Simulation summary

| crystal | symmetry | system | functional | lowest optical phonon frequency at Γ (imaginary shown as negative) [cm⁻¹] | average ε∞ |
|---|---|---|---|---|---|
| Mg3SSe2 | P3m1, #156 | ε_[11-20] = -1%, uniaxial | PBE | 48.40 | 4.451 |